DFT results

- rhombohedral RuFrF6 in R-3m, #166: r2SCAN+rVV10 net spin moment 0.38 μB/atom
- cubic AlPtRuMn in F-43m, #216: DFT (r2SCAN) net spin moment 1.02 μB/atom
- hexagonal Co2Si in P-62m, #189, lattice parameters set to Pd2Si values: DFT (LDA) net spin moment 0.67 μB/atom
- monoclinic VW2S5Te in Cm, #8: LAK net spin moment 0.10 μB/atom
- hexagonal SnCoAg2 in P63/mmc, #194: DFT (PBEsol) (remark: doubtful) net spin moment 0.07 μB/atom
- monoclinic Au4MnHf in C2/m, #12, +1.5% shear, axes [010] and [100]: DFT (r2SCAN) net spin moment 0.74 μB/atom
- cubic Ir7Fe in Fm-3m, #225, pressurized to 15 GPa: hybrid DFT (HSE06) (remark: not the ground state) net spin moment 0.58 μB/atom
- Mn2CoAl in F-43m, +3% biaxial strain in the (110) plane: N12 (remark: doubtful) net spin moment 0.50 μB/atom [lab value: unstrained Mn2CoAl (inverse Heusler, F-43m): saturation moment per atom = 0.5 μB]